Computed values

r2SCAN+U gives MgMnAsO6 (space group P-31c, #163) a mean vibrational wavenumber of the Mg sublattice of 267 cm-1, a mean vibrational wavenumber of the Mn sublattice of 321 cm-1, a mean vibrational wavenumber of the As sublattice of 245 cm-1 and a mean vibrational wavenumber of the O sublattice of 475 cm-1. r2SCAN gives scandium monogermanide (ScGe) (space group Cmcm, #63) a mean vibrational wavenumber of the Sc sublattice of 209 cm-1 and a mean vibrational wavenumber of the Ge sublattice of 163 cm-1. r2SCAN predicts that CaNbSi2O7 (space group C2, #5) has a mean vibrational wavenumber of the Ca sublattice of 215 cm-1, a mean vibrational wavenumber of the Nb sublattice of 236 cm-1, a mean vibrational wavenumber of the Si sublattice of 585 cm-1 and a mean vibrational wavenumber of the O sublattice of 492 cm-1. r2SCAN+rVV10 predicts that Ba2GaAsO (space group P2_1/m, #11) has an average phonon frequency of 153 cm-1, a Debye temp. (from avg. phonon frequency) of 293 K, a maximum phonon gap width Δω_max of 138 cm-1, a vibrational zero-point energy of 28.4 meV/atom and a specific heat at constant volume at 298 K of 0.269 J/(g K). r2SCAN predicts that BaPtGeO6 (space group P312, #149) has an average phonon frequency of 352 cm-1, a Debye temp. (from avg. phonon frequency) of 676 K, a maximum phonon gap width Δω_max of 83 cm-1, a vibrational zero-point energy of 65.5 meV/atom and a specific heat at constant volume at 298 K of 0.342 J/(g K). r2SCAN+U gives the calcium vanadium oxide CaV4O9 (space group P4/n, #85) a mean vibrational wavenumber of the Ca sublattice of 211 cm-1, a mean vibrational wavenumber of the V sublattice of 359 cm-1 and a mean vibrational wavenumber of the O sublattice of 449 cm-1. r2SCAN+rVV10 predicts that yttrium sesquiselenide (Y2Se3) (space group Fddd, #70) has a mean vibrational wavenumber of the Y sublattice of 145 cm-1 and a mean vibrational wavenumber of the Se sublattice of 138 cm-1. r2SCAN+rVV10 gives platinum(IV) sulfide (PtS2) (space group R-3m, #166) a mean vibrational wavenumber of the Pt sublattice of 154 cm-1 and a mean vibrational wavenumber of the S sublattice of 302 cm-1. r2SCAN gives InAsF6 (space group R-3, #148) a mean vibrational wavenumber of the In sublattice of 44 cm-1, a mean vibrational wavenumber of the As sublattice of 341 cm-1 and a mean vibrational wavenumber of the F sublattice of 333 cm-1. r2SCAN predicts that calcium thioaluminate (CaAl2S4) (space group Cccm, #66) has a mean vibrational wavenumber of the Ca sublattice of 134 cm-1, a mean vibrational wavenumber of the Al sublattice of 333 cm-1 and a mean vibrational wavenumber of the S sublattice of 250 cm-1. r2SCAN predicts that La3Si2O8F (space group C2/c, #15) has a mean vibrational wavenumber of the La sublattice of 133 cm-1, a mean vibrational wavenumber of the Si sublattice of 594 cm-1, a mean vibrational wavenumber of the O sublattice of 460 cm-1 and a mean vibrational wavenumber of the F sublattice of 199 cm-1. r2SCAN+U gives the manganese scandium tin oxide MnSc2SnO6 (space group R3, #146) a mean vibrational wavenumber of the Mn sublattice of 185 cm-1, a mean vibrational wavenumber of the Sc sublattice of 282 cm-1, a mean vibrational wavenumber of the Sn sublattice of 206 cm-1 and a mean vibrational wavenumber of the O sublattice of 426 cm-1. r2SCAN+rVV10 predicts that CdSnAsP (space group R3m, #160) has a mean vibrational wavenumber of the Cd sublattice of 99 cm-1, a mean vibrational wavenumber of the Sn sublattice of 127 cm-1, a mean vibrational wavenumber of the As sublattice of 157 cm-1 and a mean vibrational wavenumber of the P sublattice of 286 cm-1. r2SCAN gives δ-zinc dicyanoaurate a mean vibrational wavenumber of the Zn sublattice of 182 cm-1, a mean vibrational wavenumber of the Au sublattice of 79 cm-1, a mean vibrational wavenumber of the C sublattice of 703 cm-1 and a mean vibrational wavenumber of the N sublattice of 575 cm-1. r2SCAN+U gives spinel cobalt ferrite (space group Fd-3m, #227) a mean vibrational wavenumber of the Co sublattice of 210 cm-1, a mean vibrational wavenumber of the Fe sublattice of 247 cm-1 and a mean vibrational wavenumber of the O sublattice of 441 cm-1. r2SCAN gives Mn2CoGe (space group Imm2) a mean vibrational wavenumber of the Mn sublattice of 192 cm-1, a mean vibrational wavenumber of the Co sublattice of 170 cm-1 and a mean vibrational wavenumber of the Ge sublattice of 162 cm-1.